Simulation summary

Pd2CuIn (P-6m2, #187) was studied in r2SCAN, where its E_form equals -0.16 eV per atom.

Hg3STe2 (I-4m2, #119) was studied in PET-OMAD-S (machine-learned potential), where its E_form equals -0.13 eV per atom.